Relaxed structures from a DFT study of the reaction N-H* + AlH3(NMe3) → N-AlH2(NMe3)* + H2 (first ligand exchange) on β-Si3N4(0001) with 6.0 NH2 and 6.0 NH per nm²

They can include metastable forms, forms that only their symmetry keeps from distorting, and reference structures, such as a clean host or a free molecule. Many lattices were held, and may come from another functional. Learned potentials proposed many of the starting structures, and made any amorphous part.

A slab (1 Al, 3 C, 57 H, 70 N and 45 Si atoms), relaxed in r2SCAN+rVV10 with the first 60 atoms held:
176
Lattice="13.1581 0 0 -6.5791 11.3953 0 0 0 27.5" pbc="T T F"
H 10.907 0.976 6
H 6.859 1.361 6
H 1.971 1.461 6
H 4.328 4.775 6
H 0.28 5.159 6
H 8.55 5.26 6
H -2.251 8.573 6
H 6.859 8.958 6
H 1.971 9.058 6
H 4.546 1.866 6.36
H -0.657 2.727 6.36
H 9.269 3.005 6.359
H -2.033 5.664 6.36
H 5.922 6.525 6.36
H 2.689 6.803 6.359
H 4.546 9.463 6.36
H -0.657 10.323 6.36
H -3.89 10.602 6.359
N 8.772 0 7.197
Si 10.487 0.212 7.197
Si 7.731 1.379 7.197
Si 1.52 2.207 7.197
N -0.203 2.392 7.197
N 4.609 2.426 7.197
N 8.752 2.779 7.197
N 2.193 3.798 7.197
Si 3.908 4.011 7.197
Si 1.152 5.177 7.197
Si 8.099 6.006 7.197
N -1.97 6.225 7.197
N 6.376 6.191 7.197
N 2.173 6.577 7.197
N -4.386 7.597 7.197
Si -2.672 7.809 7.197
Si 7.731 8.975 7.197
Si 1.52 9.804 7.197
N -0.203 9.989 7.197
N 4.609 10.023 7.197
N -4.406 10.375 7.197
N 4.386 0 8.649
N 10.985 1.02 8.649
N 1.97 1.372 8.649
N 6.783 1.406 8.649
Si 5.059 1.591 8.649
Si -1.152 2.42 8.649
Si 9.251 3.586 8.649
N -2.193 3.799 8.649
N 4.406 4.818 8.649
N 0.203 5.205 8.649
N 8.549 5.171 8.649
Si -1.52 5.389 8.649
Si 5.427 6.218 8.649
Si 2.672 7.384 8.649
N 4.386 7.597 8.649
N -2.173 8.617 8.649
N 1.97 8.969 8.649
N 6.782 9.003 8.649
Si 5.059 9.188 8.649
Si -1.152 10.017 8.649
Si -3.908 11.183 8.649
N 8.77 0 10.119
Si 10.489 0.206 10.101
Si 7.738 1.391 10.101
Si 1.505 2.207 10.102
N -0.219 2.392 10.096
N 4.616 2.411 10.096
N 8.76 2.793 10.094
N 2.192 3.798 10.131
Si 3.913 3.996 10.1
Si 1.158 5.187 10.101
Si 8.088 6.007 10.1
N -1.961 6.212 10.095
N 6.362 6.188 10.093
N 2.182 6.588 10.092
N -4.384 7.596 10.127
Si -2.664 7.798 10.102
Si 7.741 8.985 10.1
Si 1.507 9.807 10.095
N -0.219 9.985 10.098
N 4.614 10.012 10.098
N -4.399 10.39 10.095
Si 2.673 7.396 11.549
N 1.966 8.974 11.545
Si 5.079 9.18 11.55
N 10.974 1.016 11.55
N 1.954 1.378 11.556
N 6.797 1.417 11.553
Si 5.08 1.586 11.559
Si -1.165 2.409 11.558
Si 9.246 3.601 11.558
N 4.409 4.799 11.553
N 0.215 5.22 11.556
N 8.532 5.175 11.554
Si -1.505 5.389 11.557
Si 5.418 6.2 11.551
N 4.391 7.592 11.645
N -2.175 8.601 11.557
N 6.799 9.002 11.555
Si -1.161 9.999 11.563
Si -3.908 11.201 11.555
N -2.193 3.802 11.652
N -2.189 11.393 11.653
N -0.16 2.412 12.941
N 4.576 2.456 12.941
N 8.743 2.733 12.939
N 6.422 6.21 12.935
N -2.011 6.258 12.94
N 2.184 6.521 12.936
N -0.153 9.981 12.945
N 4.588 10.068 12.924
N -4.41 10.331 12.939
Si 10.482 0.236 13.021
Si 7.721 1.364 13.021
Si 1.537 2.209 13.02
Si 3.899 4.02 13.016
Si 1.143 5.16 13.018
Si 8.119 6.003 13.017
Si -2.679 7.828 13.027
Si 7.736 8.961 13.01
Si 1.54 9.83 12.987
N 8.779 0.003 13.13
N 2.193 3.8 13.177
N 8.768 7.592 13.172
H 4.179 1.824 13.637
H 9.49 2.694 13.634
H -0.505 3.079 13.633
H -2.418 5.623 13.627
H 2.959 6.432 13.598
H 6.038 6.829 13.644
H -3.643 10.267 13.612
H -0.505 10.608 13.67
H 4.807 9.572 13.779
N 6.754 1.261 14.434
N 2.108 1.388 14.428
N 4.332 4.934 14.42
N 0.15 5.109 14.429
N 8.674 5.181 14.428
H 1.619 7.994 14.371
N -2.298 8.733 14.438
N 10.89 1.092 14.452
H -0.515 5.863 14.546
H 2.978 8.84 14.526
N 1.966 8.952 14.47
N 6.755 8.954 14.454
H 1.828 0.427 14.56
H 11.855 1.322 14.641
H 8.365 4.232 14.586
H 5.318 5.078 14.59
H 6.098 1.995 14.655
H -1.351 8.968 14.713
H 6.46 9.865 14.787
H 7.22 0.881 15.249
H 7.199 8.461 15.22
H 10.386 0.776 15.275
H 2.033 1.923 15.284
H 3.855 4.645 15.265
H 0.665 4.951 15.286
H 8.674 5.726 15.28
H -2.841 8.478 15.252
H -0.15 9.687 16.025
H 2.312 10.995 16.274
Al 1.431 9.624 16.373
H 2.07 8.31 17.08
H 5.919 0.143 17.613
H 7.488 0.94 17.857
C 6.777 0.229 18.284
H -0.961 9.268 18.323
N 0.846 10.316 18.4
H 2.74 11.122 18.774
H 0.403 8.366 19.01
C -0.086 9.341 18.97
C 2.045 10.418 19.235
H 6.44 0.596 19.265
H 2.524 9.439 19.288
H -0.401 9.636 19.982
H 1.796 10.762 20.25

A slab (1 Al, 3 C, 57 H, 70 N and 45 Si atoms), relaxed in r2SCAN+rVV10 with the first 60 atoms held:
176
Lattice="13.1581 0 0 -6.5791 11.3953 0 0 0 27.5" pbc="T T F"
H 10.907 0.976 6
H 6.859 1.361 6
H 1.971 1.461 6
H 4.328 4.775 6
H 0.28 5.159 6
H 8.55 5.26 6
H -2.251 8.573 6
H 6.859 8.958 6
H 1.971 9.058 6
H 4.546 1.866 6.36
H -0.657 2.727 6.36
H 9.269 3.005 6.359
H -2.033 5.664 6.36
H 5.922 6.525 6.36
H 2.689 6.803 6.359
H 4.546 9.463 6.36
H -0.657 10.323 6.36
H -3.89 10.602 6.359
N 8.772 0 7.197
Si 10.487 0.212 7.197
Si 7.731 1.379 7.197
Si 1.52 2.207 7.197
N -0.203 2.392 7.197
N 4.609 2.426 7.197
N 8.752 2.779 7.197
N 2.193 3.798 7.197
Si 3.908 4.011 7.197
Si 1.152 5.177 7.197
Si 8.099 6.006 7.197
N -1.97 6.225 7.197
N 6.376 6.191 7.197
N 2.173 6.577 7.197
N -4.386 7.597 7.197
Si -2.672 7.809 7.197
Si 7.731 8.975 7.197
Si 1.52 9.804 7.197
N -0.203 9.989 7.197
N 4.609 10.023 7.197
N -4.406 10.375 7.197
N 4.386 0 8.649
N 10.985 1.02 8.649
N 1.97 1.372 8.649
N 6.783 1.406 8.649
Si 5.059 1.591 8.649
Si -1.152 2.42 8.649
Si 9.251 3.586 8.649
N -2.193 3.799 8.649
N 4.406 4.818 8.649
N 0.203 5.205 8.649
N 8.549 5.171 8.649
Si -1.52 5.389 8.649
Si 5.427 6.218 8.649
Si 2.672 7.384 8.649
N 4.386 7.597 8.649
N -2.173 8.617 8.649
N 1.97 8.969 8.649
N 6.782 9.003 8.649
Si 5.059 9.188 8.649
Si -1.152 10.017 8.649
Si -3.908 11.183 8.649
N 8.772 -0.001 10.129
Si 10.493 0.199 10.102
Si 7.739 1.389 10.102
Si 1.506 2.207 10.102
N -0.218 2.392 10.094
N 4.618 2.414 10.094
N 8.76 2.792 10.094
N 2.194 3.798 10.134
Si 3.915 3.998 10.101
Si 1.16 5.189 10.1
Si 8.086 6.006 10.101
N -1.961 6.211 10.094
N 6.36 6.19 10.095
N 2.184 6.589 10.093
N -4.386 7.597 10.131
Si -2.664 7.798 10.102
Si 7.738 8.987 10.101
Si 1.506 9.803 10.104
N -0.219 9.99 10.091
N 4.618 10.008 10.096
N -4.4 10.39 10.093
N 4.384 0.004 11.639
N 10.995 0.999 11.555
N 1.95 1.375 11.556
N 6.795 1.424 11.555
Si 5.078 1.587 11.556
Si -1.163 2.406 11.555
Si 9.247 3.599 11.557
N -2.192 3.797 11.646
N 4.414 4.799 11.558
N 0.216 5.215 11.553
N 8.534 5.174 11.554
Si -1.504 5.384 11.554
Si 5.42 6.206 11.558
Si 2.666 7.402 11.553
N -2.167 8.602 11.554
N 1.949 8.97 11.556
N 6.795 9.016 11.557
Si 5.074 9.183 11.559
Si -1.163 10.01 11.551
Si -3.91 11.199 11.553
N 4.387 7.594 11.656
N -0.159 2.417 12.938
N 4.565 2.449 12.943
N 8.753 2.725 12.938
N 6.429 6.219 12.941
N -2.009 6.251 12.935
N 2.185 6.504 12.931
N -0.16 10.029 12.924
N 4.56 10.045 12.944
N -4.396 10.321 12.937
Si 10.474 0.229 13.02
Si 7.726 1.359 13.018
Si 1.534 2.202 13.02
Si 3.897 4.018 13.014
Si 1.143 5.15 13.014
Si 8.126 6.007 13.017
Si -2.669 7.826 13.021
Si 7.734 8.958 13.012
Si 1.533 9.804 13.032
N 2.193 3.791 13.189
N -4.377 7.597 13.182
N 2.195 11.394 13.161
H 4.142 1.813 13.621
H 9.512 2.671 13.619
H -0.506 3.091 13.622
H -2.43 5.618 13.617
H 2.962 6.43 13.589
H 6.1 6.91 13.617
H 4.112 9.416 13.612
H -3.629 10.265 13.61
H -0.507 10.687 13.623
H 1.729 7.981 14.31
N 10.901 1.127 14.43
N 6.741 1.279 14.435
N 2.097 1.368 14.426
N 4.341 4.931 14.425
N 0.143 5.088 14.421
N 8.699 5.174 14.417
N -2.228 8.724 14.428
N 6.729 8.903 14.424
N 1.996 8.958 14.442
H 1.796 0.41 14.546
H 5.332 5.12 14.523
H 6.071 9.67 14.511
H 11.88 1.328 14.58
H 6.063 2.015 14.579
H 8.396 4.22 14.563
H -0.523 5.832 14.574
H -1.25 8.938 14.572
H 10.45 0.776 15.269
H 7.252 1.07 15.284
H 2.012 1.895 15.286
H 3.964 4.533 15.278
H 0.604 4.802 15.273
H 8.688 5.713 15.272
H -2.66 8.412 15.288
H 7.26 8.78 15.279
H 4.291 7.787 15.52
H 2.318 6.547 15.939
Al 1.888 9.56 16.149
H 2.707 10.903 16.498
C 4.346 8.092 16.565
H 4.798 9.083 16.624
H 12.432 0.051 16.948
H 0.498 9.389 16.948
C 2.327 6.836 16.992
H 4.96 7.373 17.123
N 2.983 8.151 17.134
H 6.522 11.299 17.242
H 1.301 6.907 17.358
H 2.874 6.078 17.567
C 3.047 8.523 18.56
H 3.538 9.492 18.654
H 2.033 8.597 18.956
H 3.61 7.77 19.125

A slab (1 Al, 3 C, 57 H, 70 N and 45 Si atoms), relaxed in r2SCAN+rVV10 with the first 60 atoms held:
176
Lattice="13.1581 0 0 -6.5791 11.3953 0 0 0 27.5" pbc="T T F"
H 10.907 0.976 6
H 6.859 1.361 6
H 1.971 1.461 6
H 4.328 4.775 6
H 0.28 5.159 6
H 8.55 5.26 6
H -2.251 8.573 6
H 6.859 8.958 6
H 1.971 9.058 6
H 4.546 1.866 6.36
H -0.657 2.727 6.36
H 9.269 3.005 6.359
H -2.033 5.664 6.36
H 5.922 6.525 6.36
H 2.689 6.803 6.359
H 4.546 9.463 6.36
H -0.657 10.323 6.36
H -3.89 10.602 6.359
N 8.772 0 7.197
Si 10.487 0.212 7.197
Si 7.731 1.379 7.197
Si 1.52 2.207 7.197
N -0.203 2.392 7.197
N 4.609 2.426 7.197
N 8.752 2.779 7.197
N 2.193 3.798 7.197
Si 3.908 4.011 7.197
Si 1.152 5.177 7.197
Si 8.099 6.006 7.197
N -1.97 6.225 7.197
N 6.376 6.191 7.197
N 2.173 6.577 7.197
N -4.386 7.597 7.197
Si -2.672 7.809 7.197
Si 7.731 8.975 7.197
Si 1.52 9.804 7.197
N -0.203 9.989 7.197
N 4.609 10.023 7.197
N -4.406 10.375 7.197
N 4.386 0 8.649
N 10.985 1.02 8.649
N 1.97 1.372 8.649
N 6.783 1.406 8.649
Si 5.059 1.591 8.649
Si -1.152 2.42 8.649
Si 9.251 3.586 8.649
N -2.193 3.799 8.649
N 4.406 4.818 8.649
N 0.203 5.205 8.649
N 8.549 5.171 8.649
Si -1.52 5.389 8.649
Si 5.427 6.218 8.649
Si 2.672 7.384 8.649
N 4.386 7.597 8.649
N -2.173 8.617 8.649
N 1.97 8.969 8.649
N 6.782 9.003 8.649
Si 5.059 9.188 8.649
Si -1.152 10.017 8.649
Si -3.908 11.183 8.649
Si 10.489 0.2 10.094
Si 7.736 1.383 10.102
Si 1.508 2.208 10.101
N -0.218 2.393 10.092
N 4.619 2.412 10.096
N 8.76 2.788 10.099
N 2.194 3.798 10.129
Si 3.915 3.997 10.102
Si 1.163 5.191 10.1
Si 8.086 6.009 10.101
N -1.961 6.214 10.093
N 6.36 6.189 10.096
N 2.184 6.592 10.096
N -4.386 7.598 10.127
Si -2.666 7.799 10.1
Si 7.739 8.987 10.102
Si 1.504 9.802 10.105
N -0.22 9.987 10.092
N 4.622 10.012 10.098
N -4.401 10.39 10.094
N 2.193 11.392 10.122
N 10.981 1.013 11.544
Si -1.163 2.414 11.548
N 4.381 0 11.644
N 1.948 1.374 11.555
N 6.794 1.399 11.553
Si 5.078 1.583 11.557
Si 9.247 3.606 11.552
N -2.192 3.804 11.647
N 4.411 4.8 11.556
N 0.218 5.218 11.553
N 8.542 5.184 11.556
Si -1.5 5.39 11.551
Si 5.413 6.206 11.556
Si 2.664 7.408 11.56
N -2.171 8.6 11.553
N 1.949 8.976 11.56
N 6.799 9.009 11.558
Si 5.081 9.185 11.557
Si -1.165 10.007 11.553
Si -3.914 11.197 11.556
N 4.387 7.601 11.656
N -0.159 2.431 12.933
N 4.57 2.45 12.94
N 8.728 2.73 12.923
N 6.42 6.21 12.939
N -2.011 6.256 12.934
N 2.179 6.518 12.938
N -0.164 10.011 12.928
N 4.595 10.074 12.938
N -4.41 10.324 12.94
Si 10.453 0.219 12.987
Si 7.711 1.357 13.029
Si 1.539 2.205 13.018
Si 3.899 4.02 13.018
Si 1.149 5.159 13.014
Si 8.114 6.016 13.013
Si -2.675 7.83 13.02
Si 7.722 8.96 13.027
Si 1.524 9.799 13.042
N 8.769 -0.001 13.152
N 2.194 3.794 13.177
N -4.379 7.597 13.181
H 4.165 1.818 13.632
H -0.469 3.143 13.597
H -2.36 5.615 13.642
H 2.943 6.455 13.613
H 6.086 6.897 13.617
H -3.655 10.289 13.626
H -0.516 10.644 13.646
H 4.3 9.457 13.69
H 9.081 3.136 13.78
H 12.039 1.163 14.359
N 2.081 1.372 14.428
N 4.328 4.929 14.425
N 0.14 5.08 14.418
N -2.233 8.72 14.429
N 6.738 8.857 14.44
N 11.032 1.018 14.463
N 6.759 1.296 14.455
H 10.653 1.962 14.526
N 8.617 5.17 14.454
N 1.931 9.006 14.493
H 1.767 0.419 14.551
H 6.08 2.023 14.624
H 5.305 5.155 14.554
H -0.475 5.866 14.585
H 1.85 8.002 14.551
H -1.254 8.91 14.595
H 6.075 9.58 14.687
H 8.006 4.428 14.775
H 2.645 9.387 15.104
H 8.796 5.799 15.228
H 7.293 1.055 15.285
H 1.971 1.898 15.286
H 3.905 4.599 15.282
H 0.632 4.822 15.264
H -2.711 8.453 15.279
H 7.227 8.531 15.264
H 4.223 10.074 15.843
Al 10.628 0.219 16.353
H 9.159 0.919 16.42
H 11.908 0.95 17.029
H 2.594 9.082 17.493
H 1.569 10.486 17.835
H 4.92 9.142 18.014
C 2.399 9.883 18.208
N 3.592 10.727 18.326
C 4.738 9.921 18.757
H 5.62 10.56 18.819
H 9.088 1.016 18.932
H 2.127 9.444 19.179
C 9.929 0.416 19.282
H 10.816 1.05 19.333
H 4.551 9.455 19.736
H 9.704 0.018 20.283

A slab (1 Al, 3 C, 57 H, 70 N and 45 Si atoms), relaxed in r2SCAN+rVV10 with the first 60 atoms held:
176
Lattice="13.1581 0 0 -6.5791 11.3953 0 0 0 27.5" pbc="T T F"
H 10.907 0.976 6
H 6.859 1.361 6
H 1.971 1.461 6
H 4.328 4.775 6
H 0.28 5.159 6
H 8.55 5.26 6
H -2.251 8.573 6
H 6.859 8.958 6
H 1.971 9.058 6
H 4.546 1.866 6.36
H -0.657 2.727 6.36
H 9.269 3.005 6.359
H -2.033 5.664 6.36
H 5.922 6.525 6.36
H 2.689 6.803 6.359
H 4.546 9.463 6.36
H -0.657 10.323 6.36
H -3.89 10.602 6.359
N 8.772 0 7.197
Si 10.487 0.212 7.197
Si 7.731 1.379 7.197
Si 1.52 2.207 7.197
N -0.203 2.392 7.197
N 4.609 2.426 7.197
N 8.752 2.779 7.197
N 2.193 3.798 7.197
Si 3.908 4.011 7.197
Si 1.152 5.177 7.197
Si 8.099 6.006 7.197
N -1.97 6.225 7.197
N 6.376 6.191 7.197
N 2.173 6.577 7.197
N -4.386 7.597 7.197
Si -2.672 7.809 7.197
Si 7.731 8.975 7.197
Si 1.52 9.804 7.197
N -0.203 9.989 7.197
N 4.609 10.023 7.197
N -4.406 10.375 7.197
N 4.386 0 8.649
N 10.985 1.02 8.649
N 1.97 1.372 8.649
N 6.783 1.406 8.649
Si 5.059 1.591 8.649
Si -1.152 2.42 8.649
Si 9.251 3.586 8.649
N -2.193 3.799 8.649
N 4.406 4.818 8.649
N 0.203 5.205 8.649
N 8.549 5.171 8.649
Si -1.52 5.389 8.649
Si 5.427 6.218 8.649
Si 2.672 7.384 8.649
N 4.386 7.597 8.649
N -2.173 8.617 8.649
N 1.97 8.969 8.649
N 6.782 9.003 8.649
Si 5.059 9.188 8.649
Si -1.152 10.017 8.649
Si -3.908 11.183 8.649
Si 10.492 0.201 10.101
Si 7.739 1.39 10.101
Si 1.504 2.21 10.101
N -0.22 2.394 10.095
N 4.616 2.413 10.093
N 8.762 2.79 10.094
N 2.192 3.8 10.129
Si 3.913 3.998 10.099
Si 1.158 5.189 10.103
Si 8.088 6.007 10.1
N -1.959 6.212 10.096
N 6.363 6.188 10.092
N 2.183 6.59 10.092
N -4.384 7.597 10.129
Si -2.663 7.797 10.101
Si 7.738 8.987 10.102
Si 1.505 9.803 10.1
N -0.219 9.988 10.095
N 4.614 10.008 10.098
N -4.402 10.391 10.094
N 2.192 11.391 10.126
Si 2.679 7.392 11.55
Si -1.175 10.014 11.549
N 4.378 0.006 11.639
N 10.985 1.005 11.551
N 1.949 1.382 11.556
N 6.795 1.421 11.552
Si 5.077 1.59 11.554
Si -1.164 2.407 11.558
Si 9.247 3.601 11.556
N -2.191 3.801 11.649
N 4.414 4.796 11.553
N 0.22 5.233 11.562
N 8.534 5.174 11.552
Si -1.503 5.389 11.56
Si 5.422 6.2 11.553
N 4.393 7.592 11.642
N -2.166 8.602 11.555
N 1.942 8.96 11.564
N 6.796 9.012 11.557
Si 5.078 9.181 11.559
Si -3.92 11.204 11.554
N -0.16 2.419 12.94
N 4.575 2.449 12.942
N 8.747 2.731 12.939
N 6.424 6.21 12.936
N -2.016 6.257 12.941
N 2.224 6.51 12.946
N -0.179 10.051 12.939
N 4.558 10.052 12.93
N -4.414 10.329 12.934
Si 10.476 0.23 13.017
Si 7.721 1.368 13.02
Si 1.534 2.211 13.021
Si 3.904 4.015 13.015
Si 1.153 5.164 13.023
Si 8.119 6.004 13.015
Si -2.687 7.829 13.017
Si 7.725 8.962 13.021
Si 1.512 9.834 12.994
N 8.771 -0.001 13.141
N 2.198 3.799 13.177
N 8.77 7.594 13.171
H 4.168 1.816 13.631
H 9.503 2.678 13.625
H -0.508 3.08 13.635
H -2.444 5.623 13.619
H 3.037 6.346 13.552
H 6.085 6.894 13.613
H -3.663 10.287 13.624
H -0.486 10.79 13.578
H 4.405 9.483 13.762
H 2.146 7.977 14.241
N 10.875 1.131 14.429
N 6.749 1.247 14.435
N 2.099 1.381 14.427
N 4.333 4.939 14.411
N 0.151 5.113 14.427
N 8.685 5.178 14.422
N -2.272 8.75 14.416
N 6.758 8.864 14.441
H -0.534 5.851 14.525
N 1.801 8.91 14.498
H -1.325 9.079 14.524
H 1.779 0.432 14.567
H 11.852 1.31 14.618
H 8.38 4.225 14.567
H 5.311 5.147 14.557
H 6.102 1.988 14.661
H 6.085 9.566 14.712
H 0.863 8.686 14.836
H 7.244 0.892 15.248
H 7.217 8.469 15.25
H 10.384 0.793 15.25
H 2.042 1.921 15.281
H 3.875 4.656 15.267
H 0.659 4.973 15.291
H 8.644 5.716 15.278
H -2.676 8.442 15.29
H 4.22 9.365 15.66
Al 2.723 9.521 16.261
H 2.048 11.005 16.301
H 2.03 8.307 17.088
H 5.291 11.045 17.139
H 10.522 0.693 17.642
H 5.301 8.722 17.785
C 4.58 11.254 17.942
N 3.747 10.071 18.166
C 4.583 8.941 18.578
H 3.949 8.067 18.727
H 2.105 11.172 18.849
H 11.71 0.137 18.853
C 2.737 10.351 19.189
H 2.116 9.464 19.326
H 5.124 9.166 19.51
H 3.206 10.622 20.147

A slab (1 Al, 3 C, 57 H, 70 N and 45 Si atoms), relaxed in r2SCAN+rVV10 with the first 60 atoms held:
176
Lattice="13.1581 0 0 -6.5791 11.3953 0 0 0 27.5" pbc="T T F"
H 10.907 0.976 6
H 6.859 1.361 6
H 1.971 1.461 6
H 4.328 4.775 6
H 0.28 5.159 6
H 8.55 5.26 6
H -2.251 8.573 6
H 6.859 8.958 6
H 1.971 9.058 6
H 4.546 1.866 6.36
H -0.657 2.727 6.36
H 9.269 3.005 6.359
H -2.033 5.664 6.36
H 5.922 6.525 6.36
H 2.689 6.803 6.359
H 4.546 9.463 6.36
H -0.657 10.323 6.36
H -3.89 10.602 6.359
N 8.772 0 7.197
Si 10.487 0.212 7.197
Si 7.731 1.379 7.197
Si 1.52 2.207 7.197
N -0.203 2.392 7.197
N 4.609 2.426 7.197
N 8.752 2.779 7.197
N 2.193 3.798 7.197
Si 3.908 4.011 7.197
Si 1.152 5.177 7.197
Si 8.099 6.006 7.197
N -1.97 6.225 7.197
N 6.376 6.191 7.197
N 2.173 6.577 7.197
N -4.386 7.597 7.197
Si -2.672 7.809 7.197
Si 7.731 8.975 7.197
Si 1.52 9.804 7.197
N -0.203 9.989 7.197
N 4.609 10.023 7.197
N -4.406 10.375 7.197
N 4.386 0 8.649
N 10.985 1.02 8.649
N 1.97 1.372 8.649
N 6.783 1.406 8.649
Si 5.059 1.591 8.649
Si -1.152 2.42 8.649
Si 9.251 3.586 8.649
N -2.193 3.799 8.649
N 4.406 4.818 8.649
N 0.203 5.205 8.649
N 8.549 5.171 8.649
Si -1.52 5.389 8.649
Si 5.427 6.218 8.649
Si 2.672 7.384 8.649
N 4.386 7.597 8.649
N -2.173 8.617 8.649
N 1.97 8.969 8.649
N 6.782 9.003 8.649
Si 5.059 9.188 8.649
Si -1.152 10.017 8.649
Si -3.908 11.183 8.649
N 8.774 0 10.123
Si 10.492 0.202 10.102
Si 7.741 1.389 10.1
Si 1.504 2.209 10.1
N -0.221 2.39 10.096
N 4.62 2.415 10.092
N 8.76 2.794 10.095
N 2.192 3.798 10.129
Si 3.914 3.998 10.1
Si 1.159 5.19 10.102
Si 8.086 6.003 10.105
N -1.961 6.208 10.096
N 6.36 6.193 10.098
N 2.178 6.593 10.095
N -4.385 7.595 10.132
Si -2.663 7.794 10.101
Si 7.741 8.983 10.096
Si 1.508 9.805 10.105
N -0.218 9.985 10.09
N 4.62 10.011 10.096
N -4.402 10.388 10.09
Si -1.164 10.003 11.547
Si -3.901 11.205 11.54
N 4.391 0.002 11.628
N 10.992 0.995 11.559
N 1.951 1.374 11.552
N 6.803 1.416 11.553
Si 5.087 1.586 11.55
Si -1.164 2.402 11.559
Si 9.244 3.599 11.56
N 4.41 4.8 11.554
N 0.217 5.216 11.558
N 8.529 5.176 11.563
Si -1.504 5.38 11.559
Si 5.408 6.208 11.554
Si 2.657 7.407 11.558
N 4.38 7.597 11.642
N -2.169 8.595 11.556
N 1.948 8.98 11.563
N 6.795 9.009 11.557
Si 5.07 9.179 11.55
N 10.964 3.794 11.65
N -0.155 2.412 12.941
N 4.572 2.447 12.928
N 8.755 2.716 12.939
N -2.019 6.244 12.942
N 6.419 6.232 12.932
N 2.179 6.517 12.934
N -0.176 10.015 12.93
N 4.591 10.048 12.941
N -4.369 10.314 12.917
Si 10.476 0.217 13.023
Si 7.729 1.349 13.021
Si 1.541 2.207 13.016
Si 3.903 4.014 13.012
Si 1.15 5.157 13.019
Si 8.11 6.001 13.033
Si -2.673 7.819 13.022
Si 7.759 8.956 12.983
Si 1.511 9.803 13.044
N 2.197 3.794 13.178
N 8.772 7.593 13.185
N 2.2 11.381 13.163
H 4.173 1.816 13.623
H 9.509 2.672 13.626
H -0.493 3.094 13.623
H -2.44 5.616 13.629
H 2.913 6.518 13.642
H -3.594 10.248 13.581
H -0.522 10.678 13.625
H 5.98 6.692 13.723
H 4.379 9.413 13.712
N 10.917 1.102 14.437
N 6.732 1.265 14.423
N 2.114 1.372 14.417
N 4.344 4.885 14.436
N 0.151 5.086 14.426
N 8.656 5.175 14.443
N -2.25 8.72 14.435
H 6.28 10.028 14.359
H 1.836 0.408 14.531
H 8.365 4.209 14.53
H 1.46 8.033 14.508
N 1.796 8.992 14.532
N 6.857 9.195 14.514
H 11.892 1.329 14.573
H 6.088 2.018 14.616
H -0.527 5.822 14.566
H -1.274 8.942 14.579
H 5.322 5.016 14.657
H 2.751 8.952 14.878
H 7.597 9.506 15.149
H 4.39 8.232 15.161
H 10.486 0.773 15.291
H 7.185 0.918 15.258
H 2.028 1.887 15.283
H 3.837 4.574 15.254
H 0.637 4.857 15.284
H 8.435 5.69 15.29
H -2.674 8.365 15.283
H 6.616 6.904 16.139
Al 5.734 8.262 16.068
H 3.255 6.436 16.55
H 6.111 9.549 16.984
H 2.831 8.709 17.163
H 4.634 5.565 17.254
C 3.864 6.315 17.448
N 4.511 7.592 17.759
C 3.488 8.611 18.03
H 3.978 9.568 18.213
H 3.231 5.979 18.283
H 6.155 6.7 18.707
C 5.383 7.439 18.93
H 2.886 8.335 18.908
H 5.863 8.395 19.142
H 4.808 7.113 19.808
